DFT results

Calculations on Mg6La4CuAg (Fmm2, no. 42) with r2SCAN yield a mass per unit volume of 4.537 g/cm³, an average nearest-neighbor distance of 3.068 Å, an a of 6.870 Å, a b lattice parameter of 10.36 Å, a lattice parameter c of 17.95 Å and a mean interatomic distance between silver and its 11 nearest neighbouring atoms of 3.276 Å.